hybrid DFT (HSE06) predicts that Mn2N4WZn [I-42m] has a theoretical smallest direct gap of 2.71 eV, a volumetric mass density of 6.79 g/cm3 and a signed distance to the hull of all other phases (positive above) of -53 meV/atom.